compound & symmetry & functional & result & lab value \\
\hline
RbZnTiCl$_{6}$ & C2 & r2SCAN+U+rVV10 shifted to the HSE06 gap & n(0) 1.73; ε$_{∞}$ 3.01; refractive index n (λ = 589 nm) 1.77; Δn(λ → ∞) 0.027; optical birefringence at 589 nm 0.034; constringence 27 & - \\
Cs$_{2}$AgICl$_{6}$ & I4/mmm & r2SCAN+rVV10 shifted to the HSE06 gap & n(0) 3.97; ε$_{∞}$ 15.8; Δn(λ → ∞) 2.391; optical birefringence at 589 nm 2.412; direct absorption onset at α = 1 μm⁻¹ 0.60 eV; calculated E$_{onset}$ − E$_{g}$ 0.10 eV & - \\
Na$_{2}$GeAs$_{2}$ & Ibam & r2SCAN+rVV10 shifted to the HSE06 gap & n(0) 2.85; ε$_{∞}$ 8.11; refractive index n (λ = 589 nm) 3.47; Δn(λ → ∞) 0.405; optical birefringence at 589 nm 0.520; direct absorption onset at α = 1 μm⁻¹ 1.71 eV & - \\
KPdCmO$_{3}$ & C2/m & r2SCAN shifted to the HSE06 gap & n(0) 2.22; ε$_{∞}$ 4.93; refractive index n (λ = 589 nm) 2.34; Δn(λ → ∞) 0.298; optical birefringence at 589 nm 0.402; direct absorption onset at α = 1 μm⁻¹ 2.59 eV & - \\
C$_{6}$H$_{8}$Cu$_{2}$I$_{2}$N$_{2}$ & P$\bar{1}$ & r2SCAN+rVV10 shifted to the HSE06 gap & n(0) 1.96; ε$_{∞}$ 3.83; refractive index n (λ = 589 nm) 2.02; Δn(λ → ∞) 0.119; optical birefringence at 589 nm 0.132; constringence 18 & - \\
monoclinic TiAl2I2Br6 & C2/m, no. 12 & r2SCAN+U+rVV10 shifted to the HSE06 gap & n(0) 1.86; ε$_{∞}$ 3.47; refractive index n (λ = 589 nm) 1.91; Δn(λ → ∞) 0.120; optical birefringence at 589 nm 0.141; constringence 26 & - \\
KLuTe$_{2}$ & P6$_{3}$/mmc & r2SCAN+rVV10 shifted to the HSE06 gap & n(0) 2.49; ε$_{∞}$ 6.20; refractive index n (λ = 589 nm) 2.74; Δn(λ → ∞) 0.141; optical birefringence at 589 nm 0.232; direct absorption onset at α = 1 μm⁻¹ 3.03 eV & - \\
AlAm$_{2}$TaO$_{6}$ & I4/m & r2SCAN shifted to the HSE06 gap & n(0) 2.86; ε$_{∞}$ 8.16; refractive index n (λ = 589 nm) 3.09; Δn(λ → ∞) 0.078; optical birefringence at 589 nm 0.209; direct absorption onset at α = 1 μm⁻¹ 1.31 eV & - \\
CuGeO$_{3}$ & C2/m & r2SCAN+rVV10 shifted to the HSE06 gap & n(0) 1.91; ε$_{∞}$ 3.64; refractive index n (λ = 589 nm) 1.95; Δn(λ → ∞) 0.184; optical birefringence at 589 nm 0.212; constringence 31 & CuGeO3 (Pmma): electronic permittivity 3.5 (along x, axis labelled x in source) \\
C3H5Cl3MnN2 & C2/c & r2SCAN+rVV10 shifted to the HSE06 gap & n(0) 1.72; ε$_{∞}$ 2.97; refractive index n (λ = 589 nm) 1.75; Δn(λ → ∞) 0.092; optical birefringence at 589 nm 0.098; constringence 42 & - \\
C18H16FN & P-1 & r2SCAN+rVV10 shifted to the HSE06 gap & n(0) 1.79; ε$_{∞}$ 3.19; refractive index n (λ = 589 nm) 1.83; Δn(λ → ∞) 0.295; optical birefringence at 589 nm 0.332; constringence 24 & - \\
K$_{2}$InNpO$_{6}$ & Fm$\bar{3}$m & r2SCAN shifted to the HSE06 gap with spin–orbit coupling & n(0) 2.07; ε$_{∞}$ 4.30; refractive index n (λ = 589 nm) 2.17; direct absorption onset at α = 1 μm⁻¹ 2.63 eV; calculated E$_{onset}$ − E$_{g}$ 0.12 eV; direct absorption onset at α = 10 μm⁻¹ 3.85 eV & - \\
K$_{2}$NdP$_{2}$S$_{7}$ & P2$_{1}$/c & r2SCAN+rVV10 shifted to the HSE06 gap & n(0) 2.17; ε$_{∞}$ 4.69; refractive index n (λ = 589 nm) 2.25; Δn(λ → ∞) 0.109; optical birefringence at 589 nm 0.129; constringence 18 & - \\
ZnZrF$_{6}$ & R$\bar{3}$ & r2SCAN shifted to the HSE06 gap & n(0) 1.47; ε$_{∞}$ 2.15; refractive index n (λ = 589 nm) 1.47; Δn(λ → ∞) 0.003; optical birefringence at 589 nm 0.003; constringence 81 & - \\
CaZn$_{2}$Br$_{6}$·6H$_{2}$O & C2/m & r2SCAN+rVV10 shifted to the HSE06 gap & n(0) 1.69; ε$_{∞}$ 2.85; refractive index n (λ = 589 nm) 1.72; Δn(λ → ∞) 0.038; optical birefringence at 589 nm 0.040; constringence 36 & - \\
NaOsOCl4 & C2/m & r2SCAN+rVV10 shifted to the HSE06 gap & n(0) 2.63; ε$_{∞}$ 6.92; refractive index n (λ = 589 nm) 4.06; Δn(λ → ∞) 1.040; optical birefringence at 589 nm 3.908; direct absorption onset at α = 1 μm⁻¹ 1.52 eV & - \\
Sr$_{2}$Fe(PO$_{4}$)$_{3}$ & C2/c & r2SCAN+U shifted to the HSE06 gap & n(0) 2.04; ε$_{∞}$ 4.16; refractive index n (λ = 589 nm) 2.97; Δn(λ → ∞) 0.476; optical birefringence at 589 nm 1.877; direct absorption onset at α = 1 μm⁻¹ 2.00 eV & - \\
K$_{2}$CaH$_{3}$F & Immm & r2SCAN shifted to the HSE06 gap & n(0) 1.57; ε$_{∞}$ 2.46; refractive index n (λ = 589 nm) 1.60; Δn(λ → ∞) 0.020; optical birefringence at 589 nm 0.028; constringence 23 & - \\
C8H17N3O4 & P21 & r2SCAN+rVV10 shifted to the HSE06 gap & n(0) 1.57; ε$_{∞}$ 2.46; refractive index n (λ = 589 nm) 1.58; Δn(λ → ∞) 0.107; optical birefringence at 589 nm 0.113; constringence 61 & - \\
K2NdPmS4 & P2/m & r2SCAN+rVV10 shifted to the HSE06 gap & n(0) 2.17; ε$_{∞}$ 4.73; refractive index n (λ = 589 nm) 2.29; Δn(λ → ∞) 0.118; optical birefringence at 589 nm 0.150; constringence 14 & - \\
SrAg2F8 & I422 & r2SCAN shifted to the HSE06 gap & n(0) 1.66; ε$_{∞}$ 2.75; refractive index n (λ = 589 nm) 1.70; Δn(λ → ∞) 0.142; optical birefringence at 589 nm 0.159; constringence 22 & - \\
KGdCuO$_{3}$ & C2/m & r2SCAN shifted to the HSE06 gap & n(0) 2.08; ε$_{∞}$ 4.32; refractive index n (λ = 589 nm) 2.19; Δn(λ → ∞) 0.563; optical birefringence at 589 nm 0.773; direct absorption onset at α = 1 μm⁻¹ 3.56 eV & - \\
MgCoAs$_{2}$O$_{7}$ & P2$_{1}$/c & r2SCAN+U shifted to the HSE06 gap & n(0) 1.77; ε$_{∞}$ 3.14; refractive index n (λ = 589 nm) 1.80; Δn(λ → ∞) 0.046; optical birefringence at 589 nm 0.048; constringence 42 & - \\
Ba$_{3}$SrY$_{8}$Cu$_{4}$O$_{20}$ & Pm & r2SCAN shifted to the HSE06 gap & n(0) 1.98; ε$_{∞}$ 3.94; refractive index n (λ = 589 nm) 2.03; Δn(λ → ∞) 0.076; optical birefringence at 589 nm 0.098; constringence 28 & - \\
Co$_{3}$FeO$_{8}$ & Cc & r2SCAN+U shifted to the HSE06 gap & n(0) 3.48; ε$_{∞}$ 12.1; refractive index n (λ = 589 nm) 3.11; Δn(λ → ∞) 0.627; optical birefringence at 589 nm 0.628; direct absorption onset at α = 1 μm⁻¹ 1.04 eV & - \\
LiVF$_{6}$ & C2/m & r2SCAN shifted to the HSE06 gap & n(0) 1.67; ε$_{∞}$ 2.81; refractive index n (λ = 589 nm) 1.72; Δn(λ → ∞) 0.003; optical birefringence at 589 nm 0.003; constringence 22 & - \\
Sr$_{2}$Fe$_{2}$O$_{5}$ & Fmmm & r2SCAN+U shifted to the HSE06 gap & n(0) 2.03; ε$_{∞}$ 4.10; refractive index n (λ = 589 nm) 2.10; Δn(λ → ∞) 0.088; optical birefringence at 589 nm 0.102; constringence 17 & - \\
Sr$_{3}$BiMnO$_{6}$ & P2$_{1}$/c & r2SCAN+U shifted to the HSE06 gap & n(0) 2.02; ε$_{∞}$ 4.07; refractive index n (λ = 589 nm) 2.08; Δn(λ → ∞) 0.061; optical birefringence at 589 nm 0.073; constringence 24 & - \\
C9H16O3 & P21 & r2SCAN+rVV10 shifted to the HSE06 gap & n(0) 1.56; ε$_{∞}$ 2.45; refractive index n (λ = 589 nm) 1.58; Δn(λ → ∞) 0.051; optical birefringence at 589 nm 0.054; constringence 71 & - \\
Na$_{3}$Ca$_{2}$NbSe$_{6}$ & C2/m & r2SCAN+rVV10 shifted to the HSE06 gap & n(0) 2.81; ε$_{∞}$ 7.88; refractive index n (λ = 589 nm) 2.93; Δn(λ → ∞) 0.162; optical birefringence at 589 nm 0.208; direct absorption onset at α = 1 μm⁻¹ 1.56 eV & - \\
ZrS$_{2}$ & P6$_{3}$/mmc & r2SCAN+rVV10 shifted to the HSE06 gap & n(0) 2.72; ε$_{∞}$ 7.41; refractive index n (λ = 589 nm) 3.17; Δn(λ → ∞) 0.358; optical birefringence at 589 nm 0.432; direct absorption onset at α = 1 μm⁻¹ 2.31 eV & ZrS2 (P-3m1): refractive index 3.14 (in the basal plane), electronic permittivity 9.23 (in the basal plane, infrared reflectivity) \\
BaYAgTe$_{3}$ & Cmcm & r2SCAN+rVV10 shifted to the HSE06 gap & n(0) 2.81; ε$_{∞}$ 7.89; refractive index n (λ = 589 nm) 3.18; Δn(λ → ∞) 0.061; optical birefringence at 589 nm 0.018; direct absorption onset at α = 1 μm⁻¹ 1.78 eV & - \\